[HISS] TiRhPtZn in I-4m2, (100) facet, 4.0 Å thick layer (remark: doubtful: it includes the strain energy of another functional's geometry): surface formation energy = 2.3 J/m^2
[HSE06] Sc2CuSe in Cmcm, (001) surface, 11.6 Å film (remark: doubtful: it includes the strain energy of another functional's geometry): surface formation energy = 1.2 J/m^2
[r2SCAN] CrRh2 in P-62m, (10-10) facet, 6.1 Å thick layer (remark: doubtful): surface formation energy = 1.9 J/m^2
[MEAM (force field)] Fe3Pt in I4/mmm, (100) facet, 9.1 Å thick layer: surface formation energy = 2.7 J/m^2
[PET-OMat-S (machine-learned potential)] BaIn4Ge2 in P42/mnm, (001) facet, 11.2 Å thick layer: surface formation energy = 0.4 J/m^2
[EAM (force field)] TiW4 in I4/m, (101) surface, 8.6 Å film: surface formation energy = 2.8 J/m^2
[r2SCAN] Y2ZrCo2 in Immm, (100) facet, 5.6 Å thick layer: surface formation energy = 1.6 J/m^2
[PBEsol] ZnGaAsS in R3m, (11-20) surface, 17.6 Å film: surface formation energy = 0.6 J/m^2
[HSE06] Sc2Se in Pnma, (100) facet, 7.2 Å thick layer (remark: doubtful: it includes the strain energy of another functional's geometry): surface formation energy = 0.8 J/m^2
[r2SCAN+SOC] Ru4Ir5 in I4/mmm, (110) facet, 11.4 Å thick layer: surface formation energy = 3.5 J/m^2
[PBEsol] PdNi2Sn4 in R-3m, (0001) facet, 8.9 Å thick layer: surface formation energy = 1.0 J/m^2
[PET-OMat-S (machine-learned potential)] Ca2Mg3Y in P4/mmm, (110) surface, 8.1 Å film: surface formation energy = 0.6 J/m^2
[r2SCAN] rock salt tin arsenide in Fm-3m, (110) facet, 4.0 Å thick layer: surface formation energy = 0.4 J/m^2
[MACE-MPA-0 (machine-learned potential)] RuRh2Pd in R-3m, (10-10) facet, 7.7 Å thick layer: surface formation energy = 2.2 J/m^2
[PET-MAD-S 1.6 (machine-learned potential)] BeHgS2 in Pmn21, (010) facet, 15.3 Å thick layer: surface formation energy = 0.3 J/m^2
[PBEsol] lithium oxide (Li2O) in P42/mnm, (001) facet, 18.4 Å thick layer: surface formation energy = 1.2 J/m^2
[PBEsol] La3BiS2 in P-3m1, (11-20) facet, 8.6 Å thick layer: surface formation energy = 1.0 J/m^2
[BEEF-vdW] MgMnSi in P4/nmm, (100) facet, 3.8 Å thick layer (remark: doubtful: it includes the strain energy of another functional's geometry): surface formation energy = 1.5 J/m^2
[HSE06] CaPtH4 in Immm, (001) surface, 10.2 Å film: surface formation energy = 0.2 J/m^2
[SevenNet-l3i5 (machine-learned potential)] GaAl4P2Sb3 in Cm, (010) facet, 8.3 Å thick layer: surface formation energy = 0.6 J/m^2
[r2SCAN] NiAs-type titanium monosulfide, (11-20) facet, 11.2 Å thick layer: surface formation energy = 1.3 J/m^2
[SevenNet-l3i5 (machine-learned potential)] Ti3Zn2Ga in P4/mmm, (110) facet, 7.9 Å thick layer: surface formation energy = 1.4 J/m^2
[MEAM (force field)] MnFe2Ni in P-6m2, (11-20) facet, 6.1 Å thick layer: surface formation energy = 2.0 J/m^2
[PET-OMat-S (machine-learned potential)] Ti4MoN4 in I4/m, (101) facet, 10.7 Å thick layer: surface formation energy = 2.0 J/m^2